HSE06 predicts that an N dangling bond (backed by three Ga) near the interface of Al2O3 on GaN(0001) (1.0 Å into the GaN from interface 2, the N face, (000-1), of GaN against Al2O3, total charge +1, reaction: among the atoms of N-H + H on an anion, a step that breaks N-H, O-H, Al-O, Al-O and Al-O and forms N-H, O-Al and O-H) (remark: one path at one site in one model; the reactants have a lower arrangement; not checked against measurements) has a relative IS energy (reference: neutral dangling bond alone + H$_{2}$ gas + hole at E$_{v}$ of GaN) of -3.52 eV.
r2SCAN predicts that a three-Ga-backed N dangling-bond trap near the HfO$_{2}$-on-GaN(0001) interface (1.1 Å into the GaN from interface 2, the N face, (000-1), of GaN against HfO2, total charge +1, reaction: among the atoms of N-H + H on an anion, a step that breaks N-H, Hf-O, O-H and Hf-H and forms N-Hf, N-H, O-Hf, O-H and Hf-O) (remark: one path at one site in one model; may include a change elsewhere in the stack; the H2 is bound to the site; the path dips below its start; not checked against measurements) has a relative IS energy (reference: neutral dangling bond alone + H$_{2}$ gas + hole at E$_{v}$ of GaN) of -3.10 eV.
r2SCAN gives an N dangling bond (backed by three Ga) near the interface of Si3N4 on the polar faces of GaN (0.8 Å into the GaN from interface 2, the N face, (000-1), of GaN against Si3N4, total charge +1, reaction: N-H + H on an anion → bare N + H2) (remark: one path at one site in one model; not checked against measurements) a relative IS energy (reference: neutral dangling bond alone + H$_{2}$ gas + hole at E$_{v}$ of GaN) of -5.31 eV.
HISS gives an N dangling bond (backed by three Ga) near the interface of SiO2 on the polar faces of GaN (0.8 Å into the GaN from interface 2, the N face, (000-1), of GaN against SiO2, total charge +1, reaction: N-H + H on an anion → bare N + H2) (remark: one path at one site in one model; not checked against measurements) a relative IS energy (reference: neutral dangling bond alone + H$_{2}$ gas + hole at E$_{v}$ of GaN) of -5.33 eV.
HISS gives a gallium dangling bond back-bonded to three nitrogen atoms near the interface of Al$_{2}$SiO$_{5}$ with the (0001) surface of GaN (0.9 Å into the GaN from interface 1, the Ga face, (0001), of GaN against Al2SiO5, total charge +1, reaction: Ga-H + H on an anion → bare Ga + H2) (remark: one path at one site in one model; the reactants have a lower arrangement; not checked against measurements) a relative IS energy (reference: neutral dangling bond alone + H$_{2}$ gas + hole at E$_{v}$ of GaN) of -2.92 eV.